Simulation summary

r2SCAN+rVV10 run on bare RuAl(110), W atom (bonded to 6 C, and to 2 Al of the surface) of intact adsorbed W(CO)6, coverage 1.00 per nm² (remark: at best metastable, as a reacted form is lower) finished: shortest bond length W-C = 2.00 Å, longest bond length W-C = 2.29 Å, shortest bond length W-Al (to the surface) = 2.82 Å, longest bond length W-Al (to the surface) = 2.86 Å, height above the adsorbate-free surface's top heavy atom = 2.3 Å
ωB97X-D3(BJ) run on reactant complex of the gas-phase oxidative addition RhCp(CO) + HI → RhHCpI(CO), singlet spin state finished: entropy at 298 K and 1 bar relative to the separated reactants = -137.9 J/(mol K), total Hirshfeld charge on the first reactant's atoms = -0.16 e
scalar-relativistic CCSD(T) run on neutral Be atom interacting with a neutral Ge atom in vacuum, lowest-energy electronic solution found, vs. two non-interacting atoms (remark: not checked against measurements) finished: interaction energy (0.8 Å apart) = 62.21 eV, interaction energy (0.9 Å apart) = 40.77 eV, interaction energy (1 Å apart) = 27.66 eV, interaction energy (1.1 Å apart) = 19.14 eV, interaction energy (1.2 Å apart) = 13.39 eV, interaction energy (1.3 Å apart) = 9.067 eV
rev-vdW-DF2//r2SCAN+rVV10 run on α-AlF3(01-12) at its fivefold site, reaction Al(SCH3)* + 2 F* → Al vacancy + AlF2(SCH3)(g) at a top Al atom (originally bonded to 5 F), 1.92 nm² cell (remark: not checked against measurements) finished: desorption energy of the etch product = 4.79 eV
PBEsol on HSE06 geometries run on zinc-blende SiGe in F-43m, interstitial Fe, an ordered alloy, charge +1, spin 3/2, about C3v symmetry, nucleus: Si with 4 Ge at 2.40 Å, 4.62 Å from the atom with the most spin, mean of 3 alike finished: net spin on the atom (in its Voronoi cell) = 0.006 electrons
scalar-relativistic r2SCAN run on neutral Lu atom interacting with a neutral Hf atom in vacuum, lowest-energy electronic solution found, vs. two non-interacting atoms (remark: not checked against measurements; lacks spin-orbit coupling, which matters here) finished: interaction energy (1.1 Å apart) = 153.6 eV, interaction energy (1.2 Å apart) = 95.29 eV, interaction energy (1.3 Å apart) = 59.80 eV, interaction energy (1.4 Å apart) = 37.86 eV, interaction energy (1.5 Å apart) = 23.89 eV, interaction energy (1.6 Å apart) = 14.92 eV
harmonic transition-state theory on r2SCAN+rVV10//rev-vdW-DF2 run on dissociation of adsorbed RuI into adsorbed Ru and I on Ru(0001) (remark: the same calculation in rev-vdW-DF2 missed its lab check on barriers; a pose with a barely broken bond is lower; an earlier saddle may be higher) finished: log10 of the forward rate constant in s⁻¹ (200 °C) = 12.4, log10 of the forward rate constant in s⁻¹ (300 °C) = 12.4, log10 of the forward rate constant in s⁻¹ (400 °C) = 12.4
r2SCAN with half a core hole run on non-crystalline In–Ga–Zn oxide with [In]:[Ga]:[Zn] = 5:1:3, O atom (neighbours In at 2.07 Å (which has 6 O), Zn at 2.15 Å (5 O), In at 2.23 Å (6 O), In at 2.34 Å (6 O)), pristine, quenched model 2, 1 eV broadening, energies calibrated against the measured ZnO peak (remark: such values missed their lab check; a learned potential made the glass) finished: onset of the O K-edge absorption (where the cross-section reaches 0.25 Mb) = 531.08 eV, centroid of the O K-edge absorption (over 528 to 548 eV) = 538.04 eV, peak energy of the O K-edge absorption (1st of 3 peaks) = 532.7 eV, peak energy of the O K-edge absorption (2nd of 3 peaks) = 536.4 eV, peak energy of the O K-edge absorption (3rd of 3 peaks) = 538.6 eV
a collision-limit estimate on r2SCAN-D4//PBE0-D3(BJ) with Lindemann falloff run on gas-phase reaction EtCpH → cyclo[C(CH2)CH2CHCHCH] + CH3, EtCpH: 1-ethylcyclopentadiene (remark: not checked against measurements) finished: log10 of an upper bound on the rate constant in s⁻¹ (300 °C, in 100 Pa of N2) = -3.8
r2SCAN-D4//ωB97X-D3(BJ) run on the gas-phase dissociative ionization e⁻ + Hf(NMe2)(OH)2 → Hf(OH)2⁺ + NMe2 + 2 e⁻ (remark: not checked against measurements) finished: thermochemical threshold energy at 0 K = 10.23 eV
rev-vdW-DF2 run on CH3CCH2_ad on N-term. ε-TaN(10-11) (remark: this method missed its lab check) finished: formation energy (against CH4(g) and H2(g)) = 1.15 eV
HSE06 on r2SCAN geometries run on indium gallium oxide (amorphous, 1 In per 2 Ga), Ga atom (bonded to 4 O; 3.35 Å from the defect) at interstitial H (charge -1; as H on metal; nearest metals Ga at 1.8 Å, In at 1.9 Å, In at 2.7 Å, Ga at 2.9 Å and Ga at 3.4 Å) (remark: such values missed their lab check; a learned potential made the glass; usually not the lowest form at this charge) finished: quadrupole coupling C_Q of ⁷¹Ga = -12.9 MHz
PBE0-D3(BJ)//ωB97X-D3(BJ) run on gas-phase dissociative ionization e⁻ + (SiMeCl2)2 → CH3SiClSiCl2CH3⁺ (rearranged) + Cl + 2 e⁻, parent molecule: 1,1,2,2-tetrachloro-1,2-dimethyldisilane (remark: not checked against measurements) finished: thermochemical threshold energy at 0 K = 11.43 eV
DD-r2SCAN run on HfZrO4 in Pc, F on O's site next to a vacancy of Hf, an ordered alloy, in its lowest form at each charge (remark: not checked against measurements) finished: relaxation volume (charge -3, Fermi level at the valence band top) = 7.2 Å³, relaxation volume (charge -3, Fermi level at the conduction band bottom) = 0.7 Å³, slope of the formation energy with tensile biaxial strain in the (001) plane (charge -3, Fermi level at the valence band top) = -73 meV/%, slope of the formation energy with tensile strain under uniaxial stress along [100] (charge -3, Fermi level at the valence band top) = 31 meV/%
PBE0-D3(BJ) run on gas-phase reaction Fe(dmae)3 → Fe(dmae)2 + dmae, dmae: 2-dimethylaminoethoxo (remark: not checked against measurements; a ground state's spin is unsure) finished: bond dissociation enthalpy at 298 K = 244.6 kJ/mol, reaction entropy at 298 K and 1 bar = 214 J/(mol K)
DFT-PBEsol run on oxygen-deficient Al-doped rutile TiO2 (2 Ti-site Al and 1 O vacancy in 16 f.u.), most stable configuration found, (001)-oriented film coherently strained on RuO2, Cm symmetry, ideal rutile axes with a ≤ b (remark: not checked against measurements; the rutile cell can't hold a distortion that may lower it; functionals disagree on whether it's polar; the cell is polar, so this may be a frozen ferroelectric's response; undoped rutile TiO2 comes out much too soft; includes local shifts around the defects) finished: ionic polarization from formal charges = 7.3 μC/cm²
DFT-PBEsol run on monoclinic (P21/c) ZrO2 with Al on 12.5% and Ge on 6.25% of cation sites and compensating vacancies on 3.12% of O sites, zero stress, one Zr26Al4Ge2O62 special quasirandom structure (SQS) (remark: not checked against measurements) finished: mean optical permittivity = 4.98
rev-vdW-DF2 run on CH2CC adsorbed on Co/Si-terminated CoSi(100) finished: shortest bond from adsorbate C to surface Co = 1.81 Å, shortest bond from adsorbate C to surface Si = 2.01 Å, longest C-C bond length within the adsorbate = 1.42 Å, longest C-H bond length within the adsorbate = 1.10 Å
optB88-vdW//r2SCAN+rVV10 run on TiN (100), bare, tetrakis(dimethylamido)molybdenum adsorbed on a full inhibitor layer of butanethiol (bound by BuSH → C4H9S* + ½ H2; 5.6 per nm²), less one molecule per cell,, cell footprint 1.78 nm² (remark: not checked against measurements; its electronic state is in doubt; the reference layer relaxed to a lower form) finished: molecular adsorption energy (negative if bound) = -0.95 eV
r2SCAN molecular dynamics run on monolayer of MoS2, one impact of a neutral 15 eV Ar atom, incident along the normal, aimed at a point 0.1 Å from the highest Mo atom, on a line that passes 1.77 Å from S at the top and 1.80 Å from S at the top, slab at 0 K (remark: one trajectory, not a mean) finished: kinetic energy of the atoms that stay (at the run's end, after 394 fs) = 3.52 eV, gain in potential energy (at the run's end, after 394 fs) = 6.15 eV, energy carried off by the damping that stands for the surrounding solid (at the run's end, after 394 fs) = 1.30 eV
r2SCAN ΔSCF on r2SCAN+rVV10 geometries run on clean Mo(110), surface Mo atom (bonded to 10 Mo, and to S of the adsorbate; 0.1 Å above the adsorbate-free surface's top heavy atom; one of 2 alike) beside intact adsorbed HexSH, at a coverage of 0.89/nm² (remark: its lab check passed, but had no case like this; at best metastable, as a reacted form is lower) finished: core-level Mo 3d5/2 binding energy (from the Fermi level, calibrated to one measured line) = 227.72 eV, core-level Mo 3d5/2 binding-energy shift (relative to the substrate's own line) = -0.18 eV, initial-state part of the Mo 3d5/2 shift (relative to the substrate's own line) = -0.07 eV, final-state (screening) part of the Mo 3d5/2 shift (relative to the substrate's own line) = -0.11 eV
r2SCAN+rVV10 run on silicon-doped wurtzite AlN (12.5% of the cation sites) with 4.17% compensating cation vacancies, zero stress, one Al40Si6N48 special quasirandom structure (SQS) finished: longitudinal sound speed along c at open circuit = 10.94 km/s
DFT-r2SCAN run on indium(III) phosphide (InP) in F-43m, ordered alloy formed by replacing 1 out of every 8 In atoms with Sc, neutral In7ScP8 supercell, space group F-43m, uniaxial tension along [111], all other stress components relaxed finished: shortest In-P distance (among the unstrained crystal's neighbours, at the highest stress) = 2.56 Å, longest In-P distance (among the unstrained crystal's neighbours, at the highest stress) = 3.00 Å, shortest Sc-P distance (among the unstrained crystal's neighbours, at the highest stress) = 2.59 Å, longest Sc-P distance (among the unstrained crystal's neighbours, at the highest stress) = 2.83 Å
r2SCAN + one-dimensional multiphonon theory with HSE06 coupling run on wurtzite aluminum nitride, (Be_{Al}–V_{Al}) defect complex, spin magnetic moments of 2 and 1 μB in charge states +2 and +1, respectively (remark: the same atoms are lower as another defect; such values missed their lab check badly, and real capture can be far faster) finished: direct multiphonon capture cross-section at 300 K (hole capture at charge +1) = 1.1e-18 cm²
r2SCAN on HSE06 geometries run on β-silicon nitride, Au_{i}, charge -2, spin 1/2, about Cs symmetry, nucleus: Si with 4 N at 1.74 to 1.79 Å, 2.92 Å from the atom with the most spin (remark: this charge is never the stable one; the isotropic part lacks core polarization) finished: isotropic ²⁹Si hyperfine coupling a = -11.6 MHz, axial ²⁹Si hyperfine coupling b (A∥ = a + 2b) = -0.63 MHz
r2SCAN+rVV10 run on isolated slab with 4 metal-atom layers built from bulk ferroelectric Pca21 ZrO2 in the (011) orientation, polar axis along c, 1×2 cell, 1 O²⁻ moved from the negative to the positive face per 76 Å² cell, face polarity as cut (remark: not checked against measurements; the film left that phase as it relaxed, and what it became depends on the search; rough, as the bare film leaves this phase) finished: energy change from the bare film (per pair of charges put on the faces, negative if favorable) = 2.291 eV
PBEsol ΔSCF on r2SCAN+rVV10 geometries run on clean m-HfO2(-111), Si atom (in C3H9Si; bonded to 3 C, and to O of the surface) of the adsorbed product of the step SiMe3(NMe2) → SiMe3* + NMe2*, at a coverage of 0.76/nm² (remark: not checked against measurements; the product may have lower forms) finished: core-level Si 2p3/2 binding-energy shift (relative to Si bonded to N and 3 C in gaseous SiMe3(NMe2)) = 0.15 eV
r2SCAN-D4//ωB97X-D3(BJ) run on gaseous AlH2(NMe2), name: (dimethylamido)dihydridoaluminium (remark: this method's mean absolute error is over its lab check's limit) finished: vertical ionization energy = 8.36 eV
DFT-r2SCAN run on am-Ga2O3, O atom (bonded to 3 Ga; 3.94 Å from the defect) at interstitial H (charge -1; as a hydroxyl; nearest metals Ga at 2.4 Å, Ga at 2.7 Å, Ga at 3.6 Å, Ga at 3.7 Å and Ga at 3.7 Å) (remark: not checked against measurements; a learned potential made the glass; metals trap two of the electrons, and in HSE06 such forms are almost never as stable as charge +1; without the cell's charged background, about 0.2 eV higher per unit of positive charge; with the core hole its sign may differ) finished: initial-state O 1s binding-energy shift (relative to its element's mean in the defect-free film) = -0.23 eV, initial-state O 1s binding-energy shift (relative to the same atom without the defect) = -0.12 eV
HSE06 ΔSCF on r2SCAN+rVV10 geometries run on clean GaN(10-10) slab, surface Ga atom (bonded to 3 N; 0.3 Å below the surface's top heavy atom; one of 6 alike) (remark: its lab check passed, but had no case like this) finished: core-level Ga 2p3/2 binding-energy shift (relative to the substrate's own line) = 0.76 eV
CCSD(T)//PBE0-D3(BJ) run on gas-phase reaction ZnEt2 + HF → ZnEtF + C2H6 (remark: not checked against measurements) finished: reaction enthalpy at 298 K = -106.6 kJ/mol
HISS + transition-state theory with a kT/h prefactor run on N dangling bond bonded to two Si, close to the interface of Si3N4 on polar Al0.25Ga0.75N faces, 2.7 Å into the amorphous Si3N4 from interface 1, the metal face, (0001), of Al0.25Ga0.75N against Si3N4, total charge 0, reaction: N• + H2 → N-H + H (remark: one path at one site in one model; the dangling bond's spin starts on another atom; the released atom ends up bonded, not free; more than one step, with one saddle converged; not checked against measurements) finished: log10 of the zero-point-corrected forward rate per second (at 125 °C) = 9.6, log10 of the zero-point-corrected forward rate per second (at 400 °C) = 11.2, log10 of the zero-point-corrected reverse rate per second (at 125 °C) = -11.7, log10 of the zero-point-corrected reverse rate per second (at 400 °C) = -1.4